At the r2SCAN+rVV10 level, orthorhombic Sc2Se3(001) on top of cubic SnTe(110) shows a work per unit area to separate the interface into two free surfaces of 0.475 J/m², a shortest nearest-neighbor distance across the interface of 2.97 Å and a dipole potential step across the interface of 0.304 eV. At the r2SCAN+rVV10 level, cubic CrN(100) on top of tetragonal KN3(112) shows a work per unit area to separate the interface into two free surfaces of 0.637 J/m², a shortest nearest-neighbor distance across the interface of 2.16 Å and a dipole potential step across the interface of 1.38 eV.